Calculated properties

Calculations on a surface Al atom (bonded to 6 Al, and to N of the adsorbate; 0.7 Å above the adsorbate-free surface's top heavy atom) beside the adsorbed product of the step SiH3(NiPr2) → SiH3* + NiPr2* on adsorbate-free Al(111) (adsorbed at an areal density of 0.91/nm²) with PBEsol ΔSCF on r2SCAN+rVV10 geometries (remark: its lab check passed, but had no case like this; the product may have lower forms) yield an Al 2p3/2 binding energy (referenced to the Fermi level, calibrated to one measured line) of 72.74 eV and an Al 2p3/2 binding energy shift relative to the substrate peak of 0.10 eV.